Compound, Symmetry, Functional, Mean Ti–neighbor distance (6 nearest neighbors) [angstrom]
TaTi2SnS8 (tantalum titanium tin sulfide), P2/m, r2SCAN+D3(BJ), 2.446